{"compound": "AlNi", "space_group": "Pm-3m", "system": "cleavage along the (100) plane, stepped cut, 2.86 × 5.72 Å cell", "method": "r2SCAN", "remark": "not checked against measurements; r2SCAN probably overstates the clean faces' magnetism", "relaxed work of separation W_sep for the lowest-energy structure found with r2SCAN (both surfaces combined) [J/m^2]": 5.04}